Calculated properties

Crystal & Symmetry & Case & Functional & Remark & Result \\
\hline
coherent, periodic (001) multilayer of perovskite-phase BaTiO3 and CaTiO3 & - & 1 and 1 cation planes in turn, stress-free, space group Aem2, pseudocubic axes a ≤ b, single domain at 0 K and fixed strain & LDA & the same calculation in r2SCAN+rVV10 missed its lab check; a very soft mode makes the permittivity uncertain normal to the layers; the cell is polar, so this may be a frozen ferroelectric's response & average static dielectric constant 105; out-of-plane static dielectric constant 177; total (electronic + ionic) dielectric constant along a 109; b-axis static dielectric constant 28.6; static k value in the c direction 177 \\
wurtzite GaN & P6_3mc, hexagonal & Mn at the Ga position paired with the Ga vacancy, charge +1, spin 2, about C1 symmetry, nucleus: Ga with 4 N at 1.92 to 1.95 Å, 5.57 Å from the atom with the most spin & r²SCAN on HSE06 geometries & a state with opposed spins is lower; the ground state is unsure; the isotropic part lacks core polarization; in a test radical the isotropic part was over 25% off the all-electron value & Fermi contact term for ⁶⁹Ga -25.0 MHz; dipolar hyperfine coupling T(⁶⁹Ga) (A∥ = A_iso + 2T) -0.11 MHz \\
gaseous CoCp(C2Me2)(CO) & - & name: (2-butyne)(carbonyl)(cyclopentadienyl)cobalt & binary-encounter-Bethe (BEB) theory on Hartree-Fock orbitals with an ωB97M-V threshold & not checked against measurements; its ionization threshold is unsure & maximum total electron-impact ionization cross section 25.7 Å²; electron kinetic energy at the ionisation cross-section peak (E_peak) 84 eV \\
Si2H6* → SiH3SiH2* + H* step on CoSi2(111) with Si termination and 3.4 EtCp per nm² preadsorbed & - & surface cell area 1.49 nm² & rev-vdW-DF2 & the layer has a lower arrangement that the search missed; the barrier may be too high, as the path starts above the reactants' lowest state; a lower path may have been missed & transition-state Si–H bond length for the bond being broken 1.92 angstrom; ν‡ (magnitude of the imaginary frequency, fixed slab) 1118 cm^-1; net adsorbate charge at the transition state from Bader analysis -0.29 e; zero-point energy correction to the forward activation energy -0.09 eV \\
Si(110):H (1 H per top Si) + 1.6 HCl/nm² & - & recoil ejection of SiHCl2 from the surface, COM kick to SiHCl2 along the outward normal, 1 Si-Si bond to slab, group's Si at depth 1.09 Å from topmost atom, A_cell = 1.25 nm², T = 0 K & PBEsol on r²SCAN geometries & the same calculation in r2SCAN missed its lab check on differences between elements' cohesive energies & neutral SiHCl2 removal energy at frozen geometry 2.92 eV \\
the reaction SiH3F* → SiH3* + F* on Ir(100) & - & - & RPBE//rev-vdW-DF2 & it probably has a faster way to split; only an estimate, as no saddle converged; a reactant or product has no intact minimum & transition-state energy relative to the gas-phase reactant 0.09 eV \\
OH-terminated m-ZrO2(-111) (4.5 bridging OH nm⁻²) & - & C atom (bonded to 2 H, O and C; one of 4 alike) of intact adsorbed Si(OEt)4, coverage = 0.75/nm2 & r²SCAN on r²SCAN+rVV10 geometries & a bond of the surface opens & C Bader charge (ground state) 0.47 e; Bader charge on C in the core-hole state, including the charge of the hole -0.59 e; screening electrons gained by the adsorbate with the core hole (Bader count, which overstates charge transfer) 0.12; spread of the C 1s initial-state shifts across like atoms (highest minus lowest) 0.42 eV \\
solid Cr(C8H12BN)(CO)3 (C8H12BN has SMILES C1=CB2CCCCN2C=C1) & - & molecular crystal, space group P21/c, 4 formula units per primitive cell & r²SCAN-D4//rev-vdW-DF2 & the same calculation in rev-vdW-DF2 missed its lab check on differences between like compounds & vibrationless sublimation energy Δ_subE at 0 K 112.1 kJ/mol; enthalpy change on sublimation at 298 K 106.3 kJ/mol; D4 London dispersion contribution to the sublimation energy (no vibrations) 61.2 kJ/mol \\
monoclinic HfO2 & P2_1/c, monoclinic & Nb at the Hf position paired with S at the O position, charge -1, spin 1, on the O site with 3 Hf at a mean 2.08 Å, about C1 symmetry, nucleus: Hf with 6 O at 2.03 to 2.26 Å and 1 S at 2.53 Å, 3.48 Å from the atom with the most spin & r²SCAN on HSE06 geometries & - & site spin magnetisation (Voronoi-cell integration) 0.012 electrons \\
amorphous In-Zn oxide (In:Zn = 1:1) & - & O atom (bonded to 3 In and 1 Zn; 3.12 Å from the defect) at an O vacancy holding two H (charge +2; as one H on metal and a hydroxyl; the missing O was bonded to 3 In and 1 Zn; nearest metals Zn at 1.8 Å, In at 2.2 Å, In at 2.3 Å, In at 2.8 Å and In at 3.0 Å) & r2SCAN & not checked against measurements; a learned potential made the glass; without the cell's charged background, about 0.2 eV higher per unit of positive charge; with the core hole its sign may differ & initial-state ΔBE(O 1s) vs. the O mean in the defect-free film 0.45 eV; O 1s binding energy shift without final-state effects, relative to the same atom in the absence of the defect 0.12 eV \\
protolytic elimination of CH3CHCH2 from Rh(CH2CHCH2)(CO)2 + PH3 to form Rh(PH2)(CO)2 in the gas phase & - & - & transition-state theory with Eckart tunneling on ωB97M-V//ωB97X-D3(BJ) & this method missed its lab check on rates & common logarithm of the limiting high-pressure reaction probability per collision at 100 °C -16.3; common logarithm of the limiting high-pressure reaction probability per collision at 200 °C -13.8; common logarithm of the limiting high-pressure reaction probability per collision at 300 °C -12.2; common logarithm of the limiting high-pressure reaction probability per collision at 400 °C -11.0 \\
the reaction Si(CH3)3(OC(CH3)(CHC(CH3)(O)))* → Si(CH3)2(OC(CH3)(CHC(CH3)(O)))* + CH3* on Co(0001) & - & - & rev-vdW-DF2 & not checked against measurements & energy change of the surface reaction, each species adsorbed on its own -0.20 eV \\
bare wurtzite ZnO(10-10) & - & surface Zn atom (bonded to 3 O, and to F of the adsorbate; 0.1 Å above the adsorbate-free surface's top heavy atom; Zn-O 1.96 to 2.09 Å, Zn-adsorbate F 1.90 Å) beside reacted NF3 (split into FN (on O) and 2 × F (on Zn)), coverage 0.75 per nm² & r²SCAN on r²SCAN+rVV10 geometries & other products may be lower & Zn Bader charge (ground state) 1.34 e; Bader charge on Zn in the core-hole state, including the charge of the hole 1.91 e \\
one adsorbed Si atom on an Ag(100) substrate & - & - & transition-state theory on r²SCAN+rVV10 & this method missed its lab check on barriers; the prefactor is assumed, and may be tenfold off & exchange rate per path with a surface atom at 25 °C 160000 s⁻¹; exchange rate per path with a surface atom at 100 °C 5.2e+06 s⁻¹; exchange rate per path with a surface atom at 250 °C 2.8e+08 s⁻¹; exchange rate per path with a surface atom at 400 °C 2.5e+09 s⁻¹ \\
nitrogen on the oxygen site near the interface of a-Al2O3 on a-InGaZn4O7 & - & a-Al2O3 side, 0.0 Å from interface 1, local coordination 2 Al + 2 Zn & HSE06 & one site in one model; this method missed its lab check & isotropic HFCC (14N) of the atom with the largest spin population, charge state +2 37.3 MHz \\
gaseous CrH2 & - & name: chromium dihydride & binary-encounter-Bethe (BEB) theory on G0W0 levels//ωB97X-D3(BJ) & not checked against measurements & ionization rate constant K_iz for Maxwellian electrons at T_e = 2 eV 2.9e-16 m³/s; ionization rate constant K_iz for Maxwellian electrons at T_e = 3 eV 2e-15 m³/s; ionization rate constant K_iz for Maxwellian electrons at T_e = 5 eV 1.1e-14 m³/s; ionization rate constant K_iz for Maxwellian electrons at T_e = 10 eV 4.7e-14 m³/s \\